Q: What does transition-state theory on optB88-vdW//r2SCAN+rVV10 give for the reaction OH* + FC6H4NH2 → C6H5FN* + H2O on methylated amorphous SiO₂ with 2.8 Si-CH₃/nm² and 1.4 OH/nm² (model of SiOCH) (1.45 nm² cell, gas at 10 Pa) (remark: r2SCAN+rVV10 missed its lab check on sticking probabilities; one patch of a glass that a learned potential made; the slab may have a lower form; with estimated vibrations)?
A: The Arrhenius activation energy of the surface reaction starting from the adsorbed state at 250 °C is 1.77 eV, the log10 of the surface reaction rate constant relative to the adsorbed state, k in s⁻¹, T = 250 °C is -5.1, the decadic logarithm of the reverse reaction rate constant, k in s⁻¹, at 250 °C is 2.4 and the log10 of the reaction probability at 250 °C is -12.9.

Q: What does transition-state theory on r2SCAN+rVV10 give for the reaction Ru(dmpd)2 → C14H21Ru* + H* (by C-H scission; Ru(dmpd)2 = bis(2,4-dimethylpentadienyl)ruthenium) at a full inhibitor layer of butanethiol (bound by BuSH → C4H9S* + ½ H2; 5.7 per nm²), less one molecule per cell, on bare Ru(0001) surface (1.57 nm² cell, gas at 10 Pa) (remark: not checked against measurements; an unconfirmed saddle; with estimated vibrations)?
A: The Arrhenius activation energy of the surface reaction starting from the adsorbed state at 250 °C is 2.88 eV, the log10 of the frequency factor for reaction of the adsorbed molecule in s⁻¹ at 250 °C is 12.3, the log10 of the surface reaction rate constant relative to the adsorbed state, k in s⁻¹, T = 250 °C is -15.4 and the log10 of the reaction probability at 250 °C is -28.9.

Task: estimate the transition-state theory on HSE06-D3(BJ)//r2SCAN+rVV10 result for the reaction N-H* + SiH3(NSi2H6) → N-SiH2(NSi2H6)* + H2 on a-Si₃N₄ slab terminated by NH₂ (4.3 nm⁻²) and NH (4.3 nm⁻²) (1.16 nm² cell, gas at 10 Pa) (remark: r2SCAN+rVV10 missed its lab check on sticking probabilities; a lower path may exist; an unconfirmed saddle; its edge-sharing tetrahedra may be unusually reactive; one patch of a glass that a learned potential made; the slab has a lower form; with estimated vibrations).
Answer: Arrhenius activation energy of the surface reaction starting from the adsorbed state at 250 °C 0.93 eV, log10 of the surface reaction rate constant relative to the adsorbed state, k in s⁻¹, T = 250 °C 3.1, decadic logarithm of the reverse reaction rate constant, k in s⁻¹, at 250 °C -1.9 and log10 of the reaction probability at 250 °C -6.7

Task: estimate the transition-state theory on rev-vdW-DF2//r2SCAN+rVV10 result for the reaction Hf(NMe2)4 → C8H23HfN4* + H* (by C-H scission; Hf(NMe2)4 = tetrakis(dimethylamido)hafnium) at a full inhibitor layer of trimethylamine (bound by NMe3 → C3H8N* + ½ H2; 3.4 per nm²), less one molecule per cell, on bare W(110) surface (1.48 nm² cell, gas at 10 Pa) (remark: not checked against measurements; with estimated vibrations).
Answer: Arrhenius activation energy of the surface reaction starting from the adsorbed state at 250 °C 0.87 eV, log10 of the surface reaction rate constant relative to the adsorbed state, k in s⁻¹, T = 250 °C 0.1, decadic logarithm of the reverse reaction rate constant, k in s⁻¹, at 250 °C -0.1 and log10 of the reaction probability at 250 °C -13.0

Q: What does transition-state theory on HSE06-D3(BJ)//r2SCAN+rVV10 give for the reaction O-H* + MoO2Cl2 → O-MoO2Cl* + HCl at a full inhibitor layer of hexamethyldisilazane (bound by SiMe3(NHSiMe3) + H* → SiC3H9* + SiC3H11N; 2.7 per nm²), less one molecule per cell, on amorphous Al₂O₃ surface bearing 7.2 OH groups per nm² (1.11 nm² cell, gas at 10 Pa) (remark: not checked against measurements; one patch of a glass that a learned potential made; the slab has a lower form; with estimated vibrations)?
A: The Arrhenius activation energy of the surface reaction starting from the adsorbed state at 400 °C is 1.09 eV, the log10 of the surface reaction rate constant relative to the adsorbed state, k in s⁻¹, T = 400 °C is 5.0, the decadic logarithm of the reverse reaction rate constant, k in s⁻¹, at 400 °C is 7.8, the EA (Arrhenius) for volatile product desorption at 400 °C is 0.39 eV, the 400 °C desorption rate constant of the gaseous product, as log10(k/s⁻¹) is 12.7 and the log10 of the reaction probability at 400 °C is -3.4.